Calculated properties

Calculations on the band of the antisymmetric Si-C stretch of CH3 bonded to Si (mixed with the rock of CH3 bonded to Si; skeletal bend at Si bonded to two C, N and O; one mode per cell) at the reacting site after the step O-H* + SiMe2(NMe2)2 → O-SiMe2(NMe2)* + HNMe2 on α-cristobalite SiO2(101) with 4.9 single silanols per nm² (1.6 nm² cell) with r2SCAN+rVV10 (remark: the product may have lower forms) yield a share of the named motion in the band of 56 %.